Computed values

When Al$_{2}$As$_{5}$BIn$_{2}$ (space group Cm) ((001) biaxial strain, ε = -3%) is calculated with PBEsol, the a-axis length is 20.23 Å, the cell length b is 3.846 Å, the cell length c is 5.838 Å, the volumetric mass density is 5.077 g/cc, the average nearest-neighbor distance is 2.321 Å and the min. As–1NN distance is 2.067 Å.
When O$_{6}$PbRu$_{2}$Sr (space group P4/mmm) (under 2 GPa) is calculated with LDA, the DOS near E$_{F}$ (about ±0.2 eV) is 0.936 states/eV per atom.
We ran r2SCAN on BeZn3S4 (space group P3m1) (+2% biaxial strain in the (11-20) plane) and found that its a-axis length is 3.756 Å, its cell length c is 12.50 Å, its volumetric mass density is 3.688 g/cc, its average nearest-neighbor distance is 2.263 Å, its min. Be–1NN distance is 2.129 Å and its largest Be–ligand distance in the first coordination shell is 2.290 Å.
When Co$_{3}$Ge$_{2}$Mn$_{3}$ (space group Amm2) is calculated with r²SCAN+rVV10 (remark: doubtful), the mean atomic volume is 12.8 A^3/atom.